Within r²SCAN, H6 Sc1 Zr1 (Pm$\bar{3}$) is found to have a density of 4.23 g/cc, an energy relative to competing phases of 71 meV/atom, an E$_{coh}$ per atom of 3.43 eV atom⁻¹ and a D(E$_F$) of 0.19 per eV per atom.
Within r²SCAN, N2 Nb1 Ti1 (R$\bar{3}$m) is found to have a density of 6.94 g/cc, an energy relative to competing phases of 99 meV/atom, an E$_{coh}$ per atom of 6.71 eV atom⁻¹ and a D(E$_F$) of 0.41 per eV per atom.
Within r²SCAN, Be3 O5 Si1 (P$\bar{1}$) is found to have a density of 2.75 g/cc, an energy relative to competing phases of 45 meV/atom and an E$_{coh}$ per atom of 6.30 eV atom⁻¹.
C5 Li1 (C2/m) was studied in r²SCAN, where its density equals 2.24 g/cc, its energy relative to competing phases equals 18 meV/atom, its E$_{coh}$ per atom equals 6.62 eV atom⁻¹ and its D(E$_F$) equals 0.16 per eV per atom.
Cu3 Ti1 (P4/nmm) was studied in r²SCAN, where its density equals 7.71 g/cc, its energy relative to competing phases equals 73 meV/atom, its E$_{coh}$ per atom equals 4.12 eV atom⁻¹ and its D(E$_F$) equals 0.40 per eV per atom.
Tl2ZrTa2WO11 (C2/c) was studied in r²SCAN, where its density equals 9.30 g/cc and its E$_{coh}$ per atom equals 6.47 eV atom⁻¹.
Within r2SCAN+U, N2 Ni1 O6 (Pa$\bar{3}$) is found to have a density of 2.98 g/cc and an energy relative to competing phases of -135 meV/atom.
Cu2 La2 O5 (Pbam) was studied in r2SCAN+U, where its density equals 7.17 g/cc and its energy relative to competing phases equals 18 meV/atom.
Within r²SCAN, Ca1 Ge2 Se6 Ti1 (R3) is found to have a density of 4.44 g/cc, an energy relative to competing phases of 54 meV/atom and an E$_{coh}$ per atom of 3.91 eV atom⁻¹.
ScTiNbB6 (P63/mmc) was studied in r²SCAN, where its density equals 5.05 g/cc, its energy relative to competing phases equals 10 meV/atom, its E$_{coh}$ per atom equals 6.80 eV atom⁻¹ and its D(E$_F$) equals 0.12 per eV per atom.
Within r²SCAN, NaCoPtO4 (Pmmn) is found to have a density of 6.79 g/cc, an energy relative to competing phases of -3 meV/atom and an E$_{coh}$ per atom of 4.47 eV atom⁻¹.
Cs1 In1 Se2 (C2/c) was studied in r2SCAN+rVV10, where its density equals 4.78 g/cc, its energy relative to competing phases equals -73 meV/atom and its E$_{coh}$ per atom equals 3.36 eV atom⁻¹.
Au1 Cu3 Sc8 Tc4 (Pm$\bar{3}$m) was studied in r²SCAN, where its density equals 6.96 g/cc, its energy relative to competing phases equals 47 meV/atom, its E$_{coh}$ per atom equals 4.84 eV atom⁻¹ and its D(E$_F$) equals 0.37 per eV per atom.
O2 Sn1 (C2/m) was studied in r²SCAN, where its density equals 6.68 g/cc, its energy relative to competing phases equals 41 meV/atom and its E$_{coh}$ per atom equals 4.81 eV atom⁻¹. Measurements on O2 Sn1 (P42/mnm) find a cohesive energy of 330 kcal/mol, or 4.77 eV per atom (atomization energy per formula unit). Measurements on O2 Sn1 (rutile, P42/mnm) find a density of 6.85 g/cm³.
Within r2SCAN+rVV10, Ca2 Se1 Sn2 Te3 (P2$_1$/m) is found to have a density of 5.29 g/cc, an energy relative to competing phases of 47 meV/atom and an E$_{coh}$ per atom of 3.86 eV atom⁻¹.
Br2 Ni1 O6 (P2$_1$) was studied in r2SCAN+U, where its density equals 4.12 g/cc and its energy relative to competing phases equals 86 meV/atom.
Y4In3Te9 (R-3m) was studied in vdW-DF3-opt2, where its density equals 5.86 g/cc, its energy relative to competing phases equals 77 meV/atom and its D(E$_F$) equals 0.39 per eV per atom.
Within r²SCAN, β-MgAgSb (P4/nmm) is found to have a density of 6.33 g/cc, an energy relative to competing phases of 46 meV/atom, an E$_{coh}$ per atom of 2.62 eV atom⁻¹ and a D(E$_F$) of 0.10 per eV per atom.
Within r²SCAN, Cu3 Mg2 O6 Ta1 (C2/m) is found to have a density of 6.07 g/cc, an energy relative to competing phases of 24 meV/atom and an E$_{coh}$ per atom of 5.45 eV atom⁻¹.
L10 ZrHg (P4/mmm) was studied in GGA-PBEsol, where its density equals 11.84 g/cc, its energy relative to competing phases equals -61 meV/atom and its D(E$_F$) equals 0.98 per eV per atom.
Within r²SCAN, BaHo2PtO5 (Pnma) is found to have a density of 9.54 g/cc.
KAgSe (Cmcm) was studied in r2SCAN+rVV10, where its density equals 4.43 g/cc, its energy relative to competing phases equals 38 meV/atom and its E$_{coh}$ per atom equals 3.02 eV atom⁻¹. Experiment gives KAgSe (PbFCl type, P4/nmm) a density of 4.84 g/cm³ (X-ray density, X-ray diffraction).
As1 F2 O1 Rb1 (P2$_1$2$_1$2$_1$) was studied in r²SCAN, where its density equals 4.02 g/cc, its energy relative to competing phases equals 3 meV/atom and its E$_{coh}$ per atom equals 3.88 eV atom⁻¹.
Within r2SCAN+rVV10, As1 Hf1 Te1 Zr1 (R3m) is found to have a density of 8.92 g/cc, an energy relative to competing phases of 105 meV/atom, an E$_{coh}$ per atom of 5.58 eV atom⁻¹ and a D(E$_F$) of 0.60 per eV per atom.